When epsilon-silver vanadium oxide is calculated with r²SCAN+SOC (remark: The undoped crystal's own electrons and holes change the coefficient by 10 μV/K or more up to 10¹⁸ per cm³ at 600 K and up to 10²⁰ at 900 K, and the second set's often at heavier doping and lower temperature too. Those values, of which some even have their sign reversed, hang on the gap, and on giving electrons and holes the same relaxation time. r2SCAN usually makes a gap too narrow. HSE06 gives these bands a gap of 1.87 eV), the thermoelectric power of the undoped crystal at 600 K with density-of-states scattering is -581 uV/K and the thermoelectric power of the undoped crystal at 900 K with density-of-states scattering is -474 uV/K.